Sr2SeI2 [R-3m]; r2SCAN+D3(BJ); computed band gap Eg 3.37 eV